Computed values

formula  case  method  remark  result
a-InGaZnO4 at a low density of 5.24 g/cm³  O atom (neighbours Ga at 1.85 Å (which has 4 O), Zn at 1.94 Å (4 O), In at 2.15 Å (4 O); 2.47 Å from the defect) at an O vacancy (charge +2; the missing O was bonded to 1 In, 1 Ga and 1 Zn; nearest metals In at 2.3 Å, Zn at 2.4 Å, Ga at 2.8 Å, In at 3.1 Å and Ga at 3.4 Å), 1 eV smearing, energy calibration from the experimental ZnO peak position  r²SCAN with a full core hole  such values missed their lab check; a learned potential made the glass  onset of the O K-edge absorption (where the cross-section reaches 0.25 Mb) 531.61 eV; centroid of the O K-edge absorption (over 528 to 548 eV) 538.26 eV; peak energy of the O K-edge absorption (1st of 3 peaks) 533.2 eV; peak energy of the O K-edge absorption (2nd of 3 peaks) 537.4 eV; peak energy of the O K-edge absorption (3rd of 3 peaks) 544.4 eV
amorphous InGaZnO_x (In/Ga/Zn molar ratio 1/1/2)  hydroxyl's O at interstitial H (charge +1)  r²SCAN with a full core hole  such values missed their lab check; a learned potential made the glass; some sites include a lasting rearrangement of the glass  onset of the O K-edge absorption (where the cross-section reaches 0.25 Mb, with 1 eV broadening, calibrated to ZnO's measured peak, mean over 16 sites) 533.57 eV; onset of the O K-edge absorption (where the cross-section reaches 0.25 Mb, with 1 eV broadening, calibrated to ZnO's measured peak, lowest of 16 sites) 532.88 eV; onset of the O K-edge absorption (where the cross-section reaches 0.25 Mb, with 1 eV broadening, calibrated to ZnO's measured peak, highest of 16 sites) 534.38 eV; scatter (1σ) of the onset of the O K-edge absorption (over 16 sites) 0.44 eV; onset of the O K-edge absorption (where the cross-section reaches 0.25 Mb, with 1 eV broadening, calibrated to ZnO's measured peak, mean over the 3 sites where it's bonded to 1 Ga and 1 Zn) 533.74 eV; onset of the O K-edge absorption (where the cross-section reaches 0.25 Mb, with 1 eV broadening, calibrated to ZnO's measured peak, mean over the 4 sites where it's bonded to 2 In and 1 Zn) 533.23 eV